Calculated properties

| Crystal | Functional | Remark | Bond dissociation energy at 298 K (as an enthalpy) [kJ/mol] |
|---|---|---|---|
| the gas-phase reaction Ta(NMe2)4 → Ta(NMe2)3 + NMe2 | ωB97M(2)//PBE0-D3(BJ) | not checked against measurements | 347.4 |